Calculated properties

At the transition-state theory on r2SCAN+rVV10 with PBEsol's prefactor level, a single O atom adsorbed on Rh(110) (remark: this method missed its lab check on barriers; the slab's magnetism may be an artefact) shows a rate per path of hopping in the second easiest direction (25 °C) of 100 s⁻¹, a rate per path of hopping in the second easiest direction (100 °C) of 16000 s⁻¹, a rate per path of hopping in the second easiest direction (250 °C) of 4.9e+06 s⁻¹ and a rate per path of hopping in the second easiest direction (400 °C) of 1.2e+08 s⁻¹.